formula & space group & system & functional & remark & result \\
\hline
NaBiHf2O6 & Imm2, No. 44 & +2% uniaxial strain parallel to [001] & GGA-PBEsol & - & frequency of the lowest Γ-point optical mode (negative values denote imaginary frequencies) -31.08 1/cm \\
Ta4WNb & P4/mmm, No. 123 & - & GGA-PBEsol & without LO-TO splitting & highest-frequency Γ mode without LO–TO splitting 202 1/cm \\
NaAlGe & F-43m, No. 216 & - & DFT-LDA & - & calculated minimum direct energy gap 0.362 eV \\
LiAl2 & Fm-3m, No. 225 & - & vdW-DF & - & volume per atom 19.4 Å^3/atom \\